With DFT (PBEsol), we obtain for the Mg-In compound Mg3In [I4/mmm, No. 139] a net magnetization of 0.0 Bohr magnetons per atom.

Calculations on the vanadium nickel germanide V5NiGe2 [I4/mcm, No. 140] with r2SCAN meta-GGA yield a net magnetization of 0.0 Bohr magnetons per atom.

With r2SCAN meta-GGA, we obtain for CdSnSCl2 [Cmcm, No. 63] a net magnetization of 0.0 Bohr magnetons per atom.

With r2SCAN+D4, we obtain for BiAsO4 (bismuth(III) arsenate) [P2_1/m, No. 11] a net magnetization of 0.0 Bohr magnetons per atom.

With r2SCAN+rVV10, we obtain for the cesium copper telluride CsCuTe [P6_3/mmc, No. 194] a net magnetization of 0.0 Bohr magnetons per atom.

With r2SCAN+rVV10, we obtain for AgNO3 [R-3c] a net magnetization of 0.0 Bohr magnetons per atom.

Calculations on the sodium calcium silver antimonide NaCa2AgSb2 [Pmc2_1, No. 26] with HSE06 hybrid DFT yield a net magnetization of 0.0 Bohr magnetons per atom.

Calculations on Li2HgPd2O4 [C2/m] with r2SCAN meta-GGA yield a net magnetization of 0.0 Bohr magnetons per atom.

With r2SCAN meta-GGA, we obtain for the Li-Mg-Ag-Hg compound LiMgAgHg [F-43m, No. 216] a net magnetization of 0.0 Bohr magnetons per atom.

With r2SCAN+rVV10, we obtain for ZrBr2Cl2 [Cmmm, No. 65] a net magnetization of 0.0 Bohr magnetons per atom.

With HSE06 hybrid DFT, we obtain for RbTlH2S2 [Pm, No. 6] a net magnetization of 0.0 Bohr magnetons per atom.

Calculations on V2MoO8 [Pmmn] with r2SCAN meta-GGA yield a net magnetization of 0.0 Bohr magnetons per atom.

With r2SCAN meta-GGA, we obtain for Sc4B3C [Cmcm] (remark: the magnetic order is undecided) a net magnetization of 0.1 Bohr magnetons per atom.

With r2SCAN meta-GGA, we obtain for double perovskite barium lutetium tantalate a net magnetization of 0.0 Bohr magnetons per atom.

With r2SCAN meta-GGA, we obtain for elpasolite Cs2NaScF6 [Fm-3m, No. 225] a net magnetization of 0.0 Bohr magnetons per atom.

With optB86b-vdW, we obtain for Bi2Ge2S5 [P-3m1, No. 164] a net magnetization of 0.0 Bohr magnetons per atom.

Calculations on MgZrF6 [Fm-3m] with r2SCAN meta-GGA yield a net magnetization of 0.0 Bohr magnetons per atom.

Calculations on the cesium tin oxide Cs2Sn2O3 [P2_1, No. 4] with r2SCAN+rVV10 yield a net magnetization of 0.0 Bohr magnetons per atom.

Calculations on corundum-type V2O3 [R-3c] with r2SCAN+rVV10 yield a net magnetization of 0.0 Bohr magnetons per atom.

With r2SCAN meta-GGA, we obtain for Hf2SiAs3 [P-4m2, No. 115] a net magnetization of 0.0 Bohr magnetons per atom.

Calculations on C4H5O2N3 [P1, No. 1] with r2SCAN+D4 yield a net magnetization of 0.0 Bohr magnetons per atom.

Calculations on ThAuSi [P-6m2] with r2SCAN meta-GGA yield a net magnetization of 0.0 Bohr magnetons per atom.

With r2SCAN meta-GGA, we obtain for AlVO4 (aluminum orthovanadate) [Cmcm, No. 63] a net magnetization of 0.0 Bohr magnetons per atom.

Calculations on titanite-type CaTiGeO5 [P2_1/c, No. 14] with r2SCAN meta-GGA yield a net magnetization of 0.0 Bohr magnetons per atom.